Calculated properties

Compound  Space group  Case  Functional  Result  observed
BrPW  P-6m2, No. 187  -  PBE+D3(BJ)  volume 18 Å³/atom  -
Pt<sub>2</sub>SiTeY<sub>2</sub>  R3m, No. 160  -  PET-OMat-S (machine-learned potential)  formation energy -1.1 eV/atom  -
Zr3Si3N8  P-6  on the lattice of Ge3Si3N8  r2SCAN meta-GGA  mean distance to the nearest neighbour 1.773 Å; mean distance from the Zr site to its 4 nearest neighbours 2.026 Å  -
rock-salt LiBr  Fm-3m  -  r2SCAN meta-GGA  formation energy -1.8 eV/atom  formation enthalpy -83.9 kcal/mol (NaCl type, 298 K)
BiSb  R3m  -  PBE+D3(BJ)  volume 33 Å³/atom  -
O<sub>7</sub>WZn<sub>4</sub>  F-43m, No. 216  +2% (111) biaxial strain, out-of-plane dimension fixed  DFT-LDA  mean distance to the nearest neighbour 1.910 Å; shortest distance from O to its first shell of neighbours 1.874 Å; longest distance from O to its first shell of neighbours 1.960 Å  -
ordered Sn<sub>0.25</sub>Si<sub>0.75</sub>  P-4m2, No. 115  -  GGA-PBE  theoretical band gap 0.2 eV  -
AlNbO<sub>6</sub>Sr<sub>2</sub>  P4/mmm, No. 123  same cell size and shape as Sr<sub>2</sub>ScNbO<sub>6</sub>  GGA-PBEsol  mean distance to the nearest neighbour 2.136 Å; mean distance from the Al site to its 6 nearest neighbours 2.026 Å  -
PdPtTi<sub>6</sub>  P4/mmm, No. 123  -  GGA-PBE  formation energy -0.4 eV/atom  -
rock-salt LaSe  Fm-3m  -  DFT-LDA  elastic constant C44 12.78 GPa; Poisson's ratio (Hill average) 0.329; longitudinal speed of sound in a polycrystal 4.342 km/s; transverse speed of sound in a polycrystal 2.192 km/s; elastic Debye temperature 244.1 K  Debye temperature 231 K (NaCl type, calorimetric, from specific heat at helium temperatures)
AlO<sub>6</sub>Sc<sub>3</sub>  Cm, No. 8  -  r2SCAN meta-GGA  theoretical smallest direct gap 4.324 eV  -
CGe<sub>3</sub>Si<sub>3</sub>Sn  Cm, No. 8  (001)-plane biaxial strain: -2.25%  GGA-PBE  theoretical band gap 0.2 eV  -